Crystal	Symmetry	Theory	Remark	E_form [eV/atom]
LuTbMn4	F-43m	GGA-PBEsol	-	0.03
ScCu2InO4	C2/m	rSCAN	doubtful: it includes the strain energy of another functional's geometry	-1.94
SnGaMn6	No. 187	DFT-LDA	not the ground state; doubtful: it includes the strain energy of another functional's geometry	0.20
Zn2C	Pnnm	r²SCAN	doubtful: it includes the strain energy of another functional's geometry	0.55
Sn4S5Se3	No. 156	PBE+D3(BJ)	-	-0.20
Cu3Sr2O4Br2	No. 139	GGA-PBE	doubtful: it includes the strain energy of another functional's geometry	-1.44
AlInN2	No. 156	DFT-LDA	-	-0.83
GaInPSb	No. 8	DFT-LDA	doubtful: it includes the strain energy of another functional's geometry	-0.11